{"formula": "hydroxylated bixbyite In2O3(111), with 3.4 bridging OH per nm²", "case": "O atom (in ClMoO2; bonded to Mo, and to In of the surface; one of 2 alike) of the adsorbed product of the step O-H* + MoO2Cl2 → O-MoO2Cl* + HCl, coverage 0.56 per nm²", "xc": "PBEsol ΔSCF on r²SCAN+rVV10 geometries", "remark": "not checked against measurements; the product may have lower forms; less sure, as electrons probably drifted into a level that the hole pulls down", "core-level O 1s binding-energy shift (relative to O bonded to Mo in gaseous MoO2Cl2) [eV]": -2.56}